First-principles data

At the GGA-PBEsol level, KNaSrCaBr6 [R3] shows a calculated band gap of 4.5 eV.
According to r²SCAN, the (100) surface of V3W2Mo3 [Immm] (7.7 Å film) has an average nearest-neighbor distance of 2.524 Å, a slab thickness between the outermost nuclei of 6.329 Å and a minimum atomic pair distance r_min of 2.340 Å.